Within DFT-r2SCAN, arsenopyrite-type RuSbTe (P2_1/c) is found to have a lattice thermal conductivity along a at 300 K by the Boltzmann equation in r2SCAN of 17.50 W/(m K), a lattice thermal conductivity along b at 300 K by the Boltzmann equation in r2SCAN of 17.89 W/(m K), a lattice thermal conductivity along c at 300 K by the Boltzmann equation in r2SCAN of 18.05 W/(m K), a free path beyond which half of the heat is carried at 300 K by the Boltzmann equation in r2SCAN of 87.3 nm, a mean lattice thermal conductivity with one isotope of each element at 300 K by the Boltzmann equation in r2SCAN of 18.59 W/(m K) and a share of the heat-carrying phonons' scattering that is by four-phonon collisions at 300 K by the Boltzmann equation in r2SCAN of 3.1 %.